First-principles data

Calculations on P42/mnm CoF2(101) on P-3m1 CaMg2Bi2(0001), fit 2 with r2SCAN+rVV10 yield a work of separation of 0.865 J/m², a shortest distance across of 1.93 Å and an interface dipole of 0.634 eV.